First-principles data

delta1-molybdenum mononitride, applied [1-100]–[11-20] shear of +2.25%; r²SCAN; lowest zone-centre optic mode frequency (negative when imaginary) 497.0 cm-1
Cd2Mg2SeS3 (No. 1); GGA-PBEsol; longitudinal wave velocity of the polycrystalline aggregate 4.215 km s⁻¹; transverse wave speed cT in a polycrystalline solid 2.036 km s⁻¹; elastic Debye temperature θD 238.1 K
germanium carbide (No. 166), -1.5% (0001) biaxial strain; r²SCAN (remark: without LO-TO splitting); maximum zone-center phonon frequency (no LO-TO splitting) 945 cm-1
cadmium zinc selenide (CdZn2Se3) (No. 156); Stillinger-Weber (force field); lowest zone-centre optic mode frequency (negative when imaginary) 59.33 cm-1